Hf2N6TaTi3 (C2/m) by r²SCAN -> single-crystal elastic constant C46 37.0 GPa